platinum dialuminide (PtAl2) (Fm-3m), CaF2 prototype, tensile axis ∥ [100], constant hydrostatic P = 4 GPa, other σ_ij relaxed, σ = ε = 0 under pressure alone by r²SCAN => smallest Christoffel matrix eigenvalue ρv² over all directions at 7.5% tensile strain 4.3 GPa